Calculated properties

HSEsol gives Al2InGaO6 (space group #187) a calculated energy band gap of 3.49 eV.